| formula | space group | method | remark | excess enthalpy over a mechanical mixture of Ibam SiS2 and Ibam SiTe2 [meV/atom] |
|---|---|---|---|---|
| SiTeS | Ima2, no. 46 | optPBE-vdW | doubtful: the cell and its end members may not have kept one structure | 30.31 |